HSE06 hybrid DFT run on In substituting for Si at the CoSi(001)/Si(001) interface, sheet concentration of 1.35×10¹⁴ atoms/cm² (remark: the contact is strongly strained; an idealized interface; the same calculation in r2SCAN failed its lab check) finished: relative energy E_rel on an interior Si lattice site (main interface site taken as zero) = 1.80 eV, energy for Si-site substitution in the third atomic layer of Si with respect to the main interfacial site = 1.13 eV, energy difference ΔE (substitutional site in the 2nd Si atomic plane minus main interfacial site) = 0.00 eV, relative energy (Si site in bulk-like CoSi vs. main interface site) = 3.13 eV
r2SCAN+rVV10 run on cubic antiperovskite Ca3PN(110) on a cubic Li3Sb(110) substrate finished: work of interfacial separation = 0.92 J/m2, shortest interfacial contact distance = 2.01 angstrom, interface dipole potential step ΔV = -1.87 eV
r2SCAN+rVV10 run on Ru(0001) on LaAlO3(10−10) (rhombohedral perovskite structure) finished: interfacial spacing d = 2.17 angstrom
r2SCAN+rVV10 run on Tl(0001) on top of LaScO3(010) finished: interfacial spacing d = 2.11 angstrom
r2SCAN+rVV10 run on β-WP2(010) on a hexagonal Na3Sb(10-11) substrate (remark: this method failed a lab check: work of separation) finished: work of interfacial separation = 0.77 J/m2
HSE06+SOC run on junction between AlAs and AlAs0.875Sb0.125 on GaAs(110) finished: conduction band lineup (AlAs0.875Sb0.125 measured from AlAs) = -0.055 eV, valence band lineup (AlAs measured from AlAs0.875Sb0.125) = -0.315 eV, calculated band gap of AlAs = 1.969 eV, calculated band gap of AlAs0.875Sb0.125 = 1.599 eV
r2SCAN meta-GGA run on ZrO2/CoSn interface (remark: a learned potential made the glass) finished: work function of the separated electrode = 4.319 eV, work per unit area to separate the interface without relaxation = 0.384 J/m2
r2SCAN meta-GGA run on Y3Si5 deposited on InAlP2(110) finished: specific interface energy γ_i = -0.10 J/m2